SiH2Cl/RhSi(011) (MnP-type, b < a < c setting, Si-terminated) with 8.8 Cl/nm² preadsorbed, periodic surface cell of 1.58 square nanometres | rev-vdW-DF2 (remark: the layer rearranges into a higher form than its reference, and a lower one may exist; an adsorbed state may be short-lived) | shortest Si-Rh distance (adsorbate Si, surface Rh): 2.32 Å | shortest H-Rh distance (adsorbate H, surface Rh): 1.84 Å | shortest Cl-Si distance (adsorbate Cl, surface Si): 2.28 Å | length of the longest Si-H bond within the adsorbed species: 1.60 Å | intramolecular Si–Cl bond length of the adsorbed species: 2.31 Å